Simulation summary

LaH2 (P42/mnm) by PBE+D4 → DOS near E$_F$ (about ±0.2 eV) 0.470 states/eV per atom, energy relative to the fluorite phase 254.5 meV per atom
CoSiTi (#189), -0.75% uniaxial strain parallel to [0001] by optB88-vdW → DOS near E$_F$ (about ±0.2 eV) 0.768 states/eV per atom
TiCu (P-6m2), -1.6% biaxial strain in the (0001) plane by LDA → DOS near E$_F$ (about ±0.2 eV) 0.891 states/eV per atom, mean Fermi velocity ⟨v$_F$⟩ 3.366 10⁵ m/s
Al$_2$NP (#115) by GGA-PBE (remark: doubtful) → DOS near E$_F$ (about ±0.2 eV) 0.082 states/eV per atom
Ge$_2$InSbTe$_5$ (#160) by LDA (remark: doubtful) → DOS near E$_F$ (about ±0.2 eV) 0.235 states/eV per atom
Al$_3$Ni$_5$Zn$_2$ (#123), (100) biaxial strain, ε = -1% by rev-vdW-DF2 → DOS near E$_F$ (about ±0.2 eV) 0.506 states/eV per atom
CuGeAl2S5 (P3m1) by rev-vdW-DF2 → DOS near E$_F$ (about ±0.2 eV) 0.357 states/eV per atom
Pt$_2$SiTi (#26) by GGA-PBE → DOS near E$_F$ (about ±0.2 eV) 0.591 states/eV per atom
Pb2Ag2CTe (P-6m2) by GGA-PBEsol → DOS near E$_F$ (about ±0.2 eV) 0.293 states/eV per atom
C15 ZrV2 (Fd-3m), -2.4% biaxial strain in the (001) plane by AM05 → DOS near E$_F$ (about ±0.2 eV) 1.858 states/eV per atom, E(ε) − E(0) 5.847 meV per atom, average in-plane stress (tensile positive) -2.457 GPa
PtSi$_4$Ti (#38) by WC → DOS near E$_F$ (about ±0.2 eV) 0.511 states/eV per atom
C$_5$P$_3$Rb (#38) by r²SCAN → DOS near E$_F$ (about ±0.2 eV) 0.089 states/eV per atom
AlIn$_2$O$_6$Sc (#123) by PW91 → DOS near E$_F$ (about ±0.2 eV) 0.356 states/eV per atom
Ga$_2$NSb (#115) by PBE+D3(BJ) (remark: doubtful) → DOS near E$_F$ (about ±0.2 eV) 0.339 states/eV per atom
AgCu$_2$Ni (#123) by rSCAN (remark: doubtful) → DOS near E$_F$ (about ±0.2 eV) 0.491 states/eV per atom, mean Fermi velocity ⟨v$_F$⟩ 5.190 10⁵ m/s
C$_3$Sn (#25) by r²SCAN+rVV10 → DOS near E$_F$ (about ±0.2 eV) 0.117 states/eV per atom